DFT results

8-formula-unit SrTiO3 perovskite supercell with 1 Na substituted for Sr and 1 F for O, lowest arrangement found, stress-free, space group Cm, pseudocubic axes a ≤ b ≤ c, single domain at 0 K and fixed strain | PBEsol (remark: the same calculation in r2SCAN+rVV10 missed its lab check; functionals disagree over twofold along one direction; the cell is polar, so this may be a frozen ferroelectric's response; omits the quantum motion that keeps real SrTiO3 non-polar) | smallest principal component of the static permittivity tensor: 80.7 | principal static dielectric constant ε_2 (ε_1 ≤ ε_2 ≤ ε_3): 159 | static relative permittivity ε_r (maximum principal value): 176
Al(CH3)Cl2 on Rh(211) | detailed balance with unit sticking on RPBE//rev-vdW-DF2 (remark: the same calculation in rev-vdW-DF2 missed its lab check on binding energies; some starts fell apart, so it may be short-lived) | log10(k_des/s⁻¹) at 200 °C: 3.9 | log10(k_des/s⁻¹) at 300 °C: 6.3 | log10(k_des/s⁻¹) at 400 °C: 7.9
gaseous Ge(tBu)Cl3, name: (tert-butyl)trichlorogermane | ωB97M-V//ωB97X-D3(BJ) | Cl 3p AO contribution to the excess-electron MO (optimized anion): 39 % | Ge 4s AO contribution to the excess-electron MO (optimized anion): 24 % | Ge 4p AO contribution to the excess-electron MO (optimized anion): 23 % | C 2p AO contribution to the excess-electron MO (optimized anion): 7 % | root-mean-square orbital radius r_rms of the excess electron (relaxed anion): 2.2 Å
methylated a-SiO2 (SiOCH model) with 2.8 Si-CH3 and 1.4 OH per nm², dicarbonyl(cyclopentadienyl)(ethyl)ruthenium adsorbed on a full inhibitor layer of (dimethylamino)trimethylsilane (bound by SiMe3(NMe2) + H* → SiC3H9* + C2H7N; 0.7 per nm²), 1.45 nm² cell | ωB97M-V//r²SCAN+rVV10 (remark: not checked against measurements; one patch of a glass that a learned potential made; the slab may have a lower form) | molecular adsorption energy, E(surface + molecule) − E(surface) − E(molecule): -0.70 eV